(210)-oriented BiPdTe surface [P2₁3]
functional: r2SCAN meta-GGA
work function: 4.60 eV

CdAlI₄ [P1̄]
functional: HSE06+D3
calculated band gap: 3.24 eV

cobalt monoboride [P6₃/mmc]
functional: r2SCAN meta-GGA
energy of formation: -0.17 eV per atom

AcRh3B [Pm-3m]
functional: r2SCAN meta-GGA
remark: the magnetic order is undecided
net moment: 0.12 μB per atom

H₃CO-Si-O-Si(NH)-OCH₃ dimer structure
functional: DFT (PBE)
strain and crowding energy: 0.71 eV per dimer
ionisation energy: 3.56 eV

Ba₂HgTeO₆ [R3̄]
functional: HSE06 hybrid DFT
calculated band gap: 1.70 eV

RhInSn [F-43m]
functional: r2SCAN meta-GGA
energy of formation: -0.41 eV per atom

InBr₂F [C2/m]
functional: r²SCAN+rVV10
mean electron mass: 0.50 electron masses

Mg₂AlO₂(BO₃) [P2/m]
functional: DD-r²SCANH
calculated band gap: 7.08 eV

Rb3VO4 [P21/m]
functional: r2SCAN meta-GGA
energy of formation: -2.34 eV per atom

tungsten diarsenide [C2/m]
functional: r2SCAN meta-GGA
volume: 17.0 Å³ per atom

Re₄₇Sn [P6̄2m]
functional: r2SCAN meta-GGA
volume: 14.8 Å³ per atom

AcSBr [R3̄m]
functional: r2SCAN meta-GGA
energy of formation: -2.48 eV per atom

Li₇Sr₂CuN₄ [Imm2]
functional: r2SCAN meta-GGA
net moment: 0.00 μB per atom

Rh7Si6Te8 [P21/c]
functional: r2SCAN meta-GGA
density: 7.71 g/cm³
energy above competing phases: 22 meV/atom
cohesive energy: 4.55 eV/atom
states at Fermi level: 0.26 per eV per atom

niobium oxide dibromide [C2]
functional: r²SCAN+rVV10
volume: 22.8 Å³ per atom

CsTa₃Se₆ [P31m]
functional: DFT (PBE)
volume: 31.4 Å³ per atom

SrCa₂SnO [P4/mmm]
functional: r2SCAN meta-GGA
energy of formation: -1.74 eV per atom

Rh3In6Sn [R-3m], (11-20) surface
functional: r2SCAN meta-GGA
surface energy: 0.96 J/m²

TiTaSe4 [Cm]
functional: r²SCAN+rVV10
volume: 22.4 Å³ per atom

S in Al36Ga12N48 at +1% strain
functional: VASP (PBEsol, Makov-Payne)
(+/−) depth: -0.651 eV
correlation energy U: 1.40 eV
optical ionisation energy: 0.0844 eV

GaAs with 10^16.62 magnesium dopant atoms per cubic centimetre, synthesized at 600 °C with the anion share set to 0.25
functional: VASP (PBEsol with hybrid band edges)
log10 of the holes per cm³: 16.61
acceptor level: 0.0203 eV
supersaturation: -0.390 eV

hexagonal delafossite copper scandium oxide
functional: HSE06 hybrid DFT
energy of formation: -2.53 eV per atom

GaN: GaN with 4 H added, structure 3f3da1
functional: our DFT code (PBEsol)
energy from the start: -1.71 eV

GaSb with 10^18.87 zinc dopant atoms per cubic centimetre, synthesized at 400 °C with the anion share set to 0.6
functional: HSE (33% exact exchange) defect energies in mass action
log10 of the holes per cm³: 18.87
log10 of the solubility per cm³: 20.28
supersaturation: -0.511 eV

MgPdSn [F-43m]
functional: DFT-LDA
volume: 19.9 Å³ per atom

Pt3CuB [Pm-3m], (100) surface
functional: r2SCAN meta-GGA
work function: 5.50 eV

(101̄2)-oriented ThCu₂P₂ surface [P3̄m1]
functional: r²SCAN+rVV10
surface energy: 1.01 J/m²

(001)-oriented Ba₂Pt₂H surface [Immm]
functional: r2SCAN meta-GGA
surface energy: 0.23 J/m²

HgCd₂F₆ [P3̄m1]
functional: r²SCAN+rVV10
energy of formation: -2.24 eV per atom

Ga2O3 [I4/mmm]
functional: HSE06 hybrid DFT
calculated band gap: 2.51 eV
experimental value: Ga2O3 (C2/m): band gap = 4.9 eV (bulk)

LuYPt2 [Fm-3m], no spin
functional: r2SCAN meta-GGA
calculated band gap: 0.00 eV